Crystal & Space group & Case & Functional & Remark & Result & experiment \\
\hline
TiVSi4 & Amm2 & W incorporated on the vanadium sublattice (W_V), 1 in every 6 substituted & DFT (PBE) & - & unit cell dimension a 3.574 Å; unit cell dimension b 3.486 Å; length of lattice vector c 13.31 Å; average nearest-neighbor distance at the 10-coordinate dopant site 2.655 Å; relative change in volume per atom 0.718 % & - \\
BeZn2S2Te & Imm2 & - & PET-OMat-S (machine-learned potential) & - & ΔE_f -0.7 eV per atom & - \\
TiSiC2 & P3m1 & (0001) biaxial strain ε_∥ = -1.5%, ordered-cell indexing & PBE0 & - & computed largest energy gap near the Fermi level 2.527 eV; computed energy separation between the highest filled and lowest empty states 2.527 eV & - \\
Ni3Te4 & C2/m & - & DFT (PBEsol) & - & volume 20 Å³ per atom & - \\
NaLiTa2O6 & R3 & neutral Ta vacancy (site 1 of 2), 40-atom cell & DFT (PBEsol) & - & total spin moment per cell 1 Bohr magnetons; maximum spin magnetic moment on a single atom 0.277 Bohr magnetons & - \\
L10 MnGa (110) & P4/mmm & 15.3 Å thick & revPBE & - & mean density of states in a window of roughly ±0.2 eV centred on E_F 0.569 states/eV per atom; spin polarization around the Fermi energy -24.90 %; maximum spin magnetic moment on a single atom 3.311 Bohr magnetons & - \\
HfZr3Sn4S8Se8 & - & free-standing 2D crystal & PET-MAD-S 1.6 (machine-learned potential) & - & ΔE_f -1.0 eV per atom & - \\
SnPb3C2Ge2 (11-20) & P3m1 & 10.3 Å thick & DFT (r2SCAN) & doubtful: it includes the strain energy of another functional's geometry & surface energy σ 0.6 J/m^2 & - \\
Ag3Zn3CdSn & Pmm2 & Ga incorporated on the Sn sublattice (Ga_Sn), 1 in every 4 substituted & DFT-LDA & - & mean density of states in a window of roughly ±0.4 eV centred on E_F 0.279 states/eV per atom & - \\
Mn2SbBi (11-20) & P-6m2 & 6.3 Å thick & PW91 & doubtful: it includes the strain energy of another functional's geometry & surface energy σ 0.9 J/m^2 & - \\
GeSb2Te4 & - & free-standing 2D crystal & DFT-LDA & doubtful & VBM depth below vacuum 5.3 eV & - \\
B1 ZrN & - & neutral interstitial C atom (C_i), 32-atom host supercell, Zr-rich regime & PET-OMat-S (machine-learned potential) & - & defect formation enthalpy ΔH_f 4.2 eV & - \\
CaCu5-type LaCu5 & - & - & PET-OMat-S (machine-learned potential) & - & volume 16 Å³ per atom & - \\
RuIrO4 & P-421m & - & SCAN & - & mean density of states in a window of roughly ±0.4 eV centred on E_F 0.453 states/eV per atom & - \\
vulcanite CuTe & - & - & DFT-LDA & - & mean density of states in a window of roughly ±0.2 eV centred on E_F 0.355 states/eV per atom; average band velocity magnitude at E_F 7.252 10⁵ m/s & - \\
Zr2Ta5C7 & P-1 & - & DFT (PBE) & - & mean density of states in a window of roughly ±0.4 eV centred on E_F 0.287 states/eV per atom & - \\
FeCoNi & P2/m & (001) surface, 6.1 Å film & vdW-DF & - & mean density of states in a window of roughly ±0.2 eV centred on E_F 1.111 states/eV per atom; spin polarization around the Fermi energy -72.78 %; maximum spin magnetic moment on a single atom 2.821 Bohr magnetons & - \\
TaMo2SnSe4S4 & P3m1 & - & DFT (PBE) & - & computed energy gap 0.0 eV & - \\
PdNi2 & Immm & - & BLYP & - & mean density of states in a window of roughly ±0.2 eV centred on E_F 1.677 states/eV per atom; average band velocity magnitude at E_F 2.323 10⁵ m/s; spin polarization around the Fermi energy -83.24 %; maximum spin magnetic moment on a single atom 0.738 Bohr magnetons & - \\
Ti2VCN2 & P-3m1 & - & PET-OMAD-S (machine-learned potential) & - & volume 9 Å³ per atom & - \\
LaY3Al4O12 & Im-3m & - & MACE-MPA-0+D3(BJ) (machine-learned potential) & - & volume 10 Å³ per atom & - \\
In2ScGaAl4O12 & P1 & - & mBJ & - & hole effective mass m_h* harmonically averaged over directions 5.657 m0 & - \\
beta-Co (111) & - & 10.0 Å thick & DFT (PBEsol) & - & surface energy σ 2.5 J/m^2 & Co (Fm-3m): mean surface energy = 2.282 J/m² (high temperature, near melting point) \\
9R-ZnS (11-20) & - & 3.7 Å thick & DFT (PBE) & - & CBM depth below vacuum 3.0 eV & ZnS (phase not stated): electron affinity = 4 eV \\
A15 Mo3Al & Pm-3n & - & DFT (PBE) & - & volume 15 Å³ per atom & - \\
Li2Mg3As2Se & P4/mmm & neutral Se monovacancy (V_Se), periodic cell with 32 atoms & DFT (PBE) & - & mean density of states in a window of roughly ±0.4 eV centred on E_F 0.214 states/eV per atom & - \\
Ag & Fm-3m & (001) surface, 6.1 Å film & SCC-DFTB (tight binding) & - & mean density of states in a window of roughly ±0.2 eV centred on E_F 0.425 states/eV per atom & - \\
Bi4S3Se3 & C2/m & free-standing 2D crystal, thickness of 2 layers & PBE+D3 & - & CBM depth below vacuum 5.2 eV & - \\
Zr2TiSe6 & C2/m & free-standing 2D crystal, thickness of 2 layers & rev-vdW-DF2 & - & mean density of states in a window of roughly ±0.2 eV centred on E_F 0.162 states/eV per atom & - \\
Ge3SSeTe (010) & Cm & 4.0 Å thick & DFT (PBEsol) & doubtful: it includes the strain energy of another functional's geometry & surface energy σ 0.3 J/m^2 & - \\
L12 Fe3Ge (111) & - & 6.3 Å thick & DFT (r2SCAN) & - & magnetic moment 2.0 μB/atom & - \\
MgZn7S6Se2 & P3m1 & - & hybrid DFT (HSE06) & - & computed largest energy gap near the Fermi level 2.763 eV; computed energy separation between the highest filled and lowest empty states 2.763 eV & - \\